Simulation summary

Within RPBE, O diffusion along the Σ9 (221)[1-10] symmetric tilt grain boundary in bcc Mo (remark: the same calculation in r2SCAN missed its lab check) is found to have a migration barrier of the interstitial O (along [1-10]) of 1.32 eV and a migration barrier of the interstitial O (along [11-4]) of 1.75 eV. O diffusion along the coherent interface of Ir(111) with Ru(0001) (surface cell ratio 1:1, misorientation 0°, Ru strain ε1 = 0.5%, ε2 = 0.5%) was studied in r2SCAN meta-GGA (remark: this method missed its lab check; an idealized interface), where its migration barrier of the interstitial O (along [-101]) equals 1.44 eV and its migration barrier of the interstitial O (along [1-21]) equals 1.44 eV.